Calculated properties

crystal, system, theory, remark, result
H/Si(100)-(2×1) at 1 ML coverage (one H on each dimerized Si), "band of the antisymmetric deformation of CH3 bonded to Si (6 modes per cell) at the reacting site after the step Si-H* + SiMe3(NMe2) → Si-SiMe3* + HNMe2, 1.2 nm² cell", rev-vdW-DF2, not checked against measurements; the product may have lower forms, "infrared intensity (per cell, field normal to the surface) 7.9 km/mol"
reaction OsOCl₃(g) + e⁻ → OsCl₃⁺(g) + O⁻(g) + e⁻, -, PBE0-D3(BJ)//ωB97X-D3(BJ), not checked against measurements, thermochemical threshold energy at 0 K 12.42 eV